Simulation summary

r2SCAN run on MgMoN2 [P6_3/mmc], +1.5% biaxial strain in the (0001) plane finished: effective mass of electrons = 0.56 m0
PBEsol run on Mn2Co4AlSn [R-3m], on the lattice of Mn2Co4AlGe finished: polycrystalline transverse sound velocity = 3.642 km/s, θ_D from the mean sound velocity = 541.8 K